{"compound": "β-GaO(OH)", "space_group": "Pmn21", "method": "r2SCAN, of the electrons alone, at long wavelengths", "refractive index anisotropy (Δn)": 0.017, "refractive index": 1.908, "measured": "GaO(OH) (orthorhombic, Pnma): refractive index 1.84 (single value)"}
{"compound": "rhombohedral ClCsF2", "space_group": "R-3m", "method": "HSE06, of the electrons alone, at long wavelengths", "refractive index anisotropy (Δn)": 0.193, "refractive index": 1.396}
{"compound": "rhombohedral MoO6Te", "space_group": "R-3", "method": "r2SCAN, of the electrons alone, at long wavelengths", "refractive index anisotropy (Δn)": 0.087, "refractive index": 2.530}
{"compound": "NbCO4", "space_group": "Cmm2", "method": "r2SCAN, of the electrons alone", "refractive index anisotropy (Δn)": 0.182, "refractive index": 1.930}
{"compound": "trigonal AsHgPTh", "space_group": "P3m1", "method": "HSE06, of the electrons alone, at long wavelengths", "refractive index anisotropy (Δn)": 0.223, "refractive index": 3.750}
{"compound": "orthorhombic F6NaRbSn", "space_group": "Pbcn", "method": "r2SCAN, of the electrons alone, at long wavelengths", "refractive index anisotropy (Δn)": 0.006, "refractive index": 1.412}
{"compound": "monoclinic O6Sb2U", "space_group": "C2/m", "method": "r2SCAN, of the electrons alone, at long wavelengths", "refractive index anisotropy (Δn)": 0.249, "refractive index": 2.293}
{"compound": "tetragonal BeTe4Zn3", "space_group": "I-42m", "method": "r2SCAN, of the electrons alone, at long wavelengths", "refractive index anisotropy (Δn)": 0.010, "refractive index": 2.758}
{"compound": "rhombohedral F6MgPb", "space_group": "R-3", "method": "r2SCAN, of the electrons alone, at long wavelengths", "refractive index anisotropy (Δn)": 0.007, "refractive index": 1.536}
{"compound": "Li2NiP2", "space_group": "Cmcm", "method": "r2SCAN, of the electrons alone, at long wavelengths", "refractive index anisotropy (Δn)": 0.963, "refractive index": 3.160}
{"compound": "rhombohedral Bi2SSeTe", "space_group": "R3m", "method": "r2SCAN, of the electrons alone, at long wavelengths", "refractive index anisotropy (Δn)": 0.971, "refractive index": 4.067}
{"compound": "trigonal P2Pd3S8", "space_group": "P-3m1", "method": "r2SCAN, of the electrons alone, at long wavelengths", "refractive index anisotropy (Δn)": 0.051, "refractive index": 2.540}
{"compound": "α-ClCs", "space_group": "Pm-3m", "method": "r2SCAN, of the electrons alone, at long wavelengths", "refractive index anisotropy (Δn)": 0.000, "refractive index": 1.660, "measured": "refractive index 1.62 (single crystal, long-wavelength electronic limit n_inf, extrapolated)"}
{"compound": "Li2Ti6O13", "space_group": "C2/m", "method": "HSE06, of the electrons alone, at long wavelengths", "refractive index anisotropy (Δn)": 0.223, "refractive index": 2.045}
{"compound": "monoclinic Cl4Zr", "space_group": "C2/m", "method": "r2SCAN, of the electrons alone, at long wavelengths", "refractive index anisotropy (Δn)": 0.251, "refractive index": 1.910}
{"compound": "triclinic C4K3N4O2Tc", "space_group": "P-1", "method": "r2SCAN, of the electrons alone, at long wavelengths", "refractive index anisotropy (Δn)": 0.097, "refractive index": 1.592}
{"compound": "orthorhombic Au2CsNaTe2", "space_group": "Ibam", "method": "r2SCAN, of the electrons alone, at long wavelengths", "refractive index anisotropy (Δn)": 0.941}
{"compound": "monoclinic CNa2O3", "space_group": "C2/m", "method": "HSE06, of the electrons alone, at long wavelengths", "refractive index anisotropy (Δn)": 0.137, "refractive index": 1.484, "measured": "refractive index 1.535 (powder)"}
{"compound": "BiTaO4", "space_group": "C2/c", "method": "HSE06, of the electrons alone, at long wavelengths", "refractive index anisotropy (Δn)": 0.175, "refractive index": 2.257}
{"compound": "cubic BaCl2", "space_group": "Fm-3m", "method": "r2SCAN, of the electrons alone", "refractive index anisotropy (Δn)": 0.000, "refractive index": 1.674, "measured": "BaCl2 (monoclinic): refractive index 1.7361 (anisotropic crystal)"}
{"compound": "monoclinic F2O5Te3", "space_group": "P2_1", "method": "r2SCAN, of the electrons alone, at long wavelengths", "refractive index anisotropy (Δn)": 0.111, "refractive index": 2.077}
{"compound": "tetragonal BaO3Ti", "method": "HSE06, of the electrons alone, at long wavelengths", "refractive index anisotropy (Δn)": 0.114, "refractive index": 2.215, "measured": "size of the birefringence 0.097 (single crystal, at 450 nm), refractive index 2.4 (perovskite)"}
{"compound": "orthorhombic CO4Th", "space_group": "Amm2", "method": "r2SCAN, of the electrons alone", "refractive index anisotropy (Δn)": 0.129, "refractive index": 1.965}
{"compound": "tetragonal AgBr4KNa2", "space_group": "I-4m2", "method": "r2SCAN, of the electrons alone, at long wavelengths", "refractive index anisotropy (Δn)": 0.016, "refractive index": 1.783}
{"compound": "beta-O2Se", "method": "r2SCAN, of the electrons alone, at long wavelengths", "refractive index anisotropy (Δn)": 0.316, "refractive index": 1.996, "measured": "O2Se (P42/mbc): size of the birefringence 0.03 (at 589 nm), refractive index 1.76 (at 589 nm)"}
{"compound": "FeOCl-type INZr", "method": "r2SCAN, of the electrons alone, at long wavelengths", "refractive index anisotropy (Δn)": 0.488, "refractive index": 2.442}
{"compound": "gamma-CuI", "space_group": "F-43m", "method": "r2SCAN, of the electrons alone", "refractive index anisotropy (Δn)": 0.000, "refractive index": 2.399, "measured": "refractive index 2.346 (at 589 nm, 298 K)"}
{"compound": "rhombohedral AlScSe3", "space_group": "R3m", "method": "r2SCAN, of the electrons alone, at long wavelengths", "refractive index anisotropy (Δn)": 0.245, "refractive index": 2.565}
{"compound": "cubic H4I2NNa", "space_group": "F-43m", "method": "r2SCAN, of the electrons alone, at long wavelengths", "refractive index anisotropy (Δn)": 0.000, "refractive index": 1.833}
{"compound": "Na2PtTe2", "space_group": "Immm", "method": "r2SCAN, of the electrons alone, at long wavelengths", "refractive index anisotropy (Δn)": 1.259, "refractive index": 2.853}
{"compound": "GaS", "space_group": "C2/m", "method": "r2SCAN, of the electrons alone", "refractive index anisotropy (Δn)": 0.400, "refractive index": 2.415, "measured": "GaS (P63/mmc): refractive index 2.715 (at 633 nm)"}
{"compound": "orthorhombic N3Na", "space_group": "Immm", "method": "HSE06, of the electrons alone, at long wavelengths", "refractive index anisotropy (Δn)": 0.441, "refractive index": 1.489, "measured": "N3Na (R-3m): size of the birefringence 0.36 (at 589 nm), refractive index 1.52 (along c)"}